DFT results

* PbCdSe2 (P6_3mc): rev-vdW-DF2 hole effective mass (harmonic mean over directions) 1.236 m0
* RbNaCuAs (Ama2): PBEsol hole effective mass (harmonic mean over directions) 0.942 m0, G_H 5.46 GPa, Young's modulus (Voigt–Reuss–Hill average) 15.25 GPa, ω_max(Γ) of the simulation cell 286.5 1/cm, VRH Poisson's ratio 0.396, longitudinal sound velocity v_l (polycrystalline) 2.834 km/s